Task: estimate the DFT (PBEsol) result for tetragonal barium platinum nickel arsenide BaPtNiAs$_{2}$ (I-4m2).
Answer: electronic density of states near the Fermi level (within about 0.2 eV) 0.815 states/eV per atom

Task: estimate the r2SCAN meta-GGA result for tetragonal ordered In$_{0.5}$Ga$_{0.5}$Bi (I-42d).
Answer: a-axis lattice constant 6.563 angstrom, c 13.06 angstrom, density 7.115 g cm⁻³ and mean NN distance 2.798 angstrom

Q: What does DFT-LDA give for rhombohedral Ba-Ca-Cu-Al compound BaCaCuAl (R3m) (remark: doubtful: it includes the strain energy of another functional's geometry)?
A: The formation energy is -0.1 eV/atom.

Q: What does r²SCAN+rVV10+SOC give for monoclinic ordered PtS$_{0.5}$Se$_{0.5}$Te (Cm)?
A: The volume per atom is 22 Å³/atom.